First-principles data

ZrW3TiC5 (R3m), (0001) biaxial strain, ε = +2.4% by DFT (PBE) → computed bandgap energy 0.00 eV
tantalum pentoxide (Pmmn), +2.25% biaxial strain parallel to (001), zero out-of-plane strain by DFT (LDA) → computed bandgap energy 2.00 eV [experiment: unstrained Ta2O5 (phase not stated): band gap = 4.2 eV (300 K)]